DFT results

Compound & Space group & System & Functional & Result \\
\hline
Pd7Se2 & P21/c & (10-4) surface & r2SCAN & surface energy σ 0.9 J/m^2 \\
Gd4Si3S12 & P2_1/c & - & HSE06 & calculated minimum vertical gap between the valence and conduction bands 3.32 eV; calculated E_g^SOC 3.04 eV \\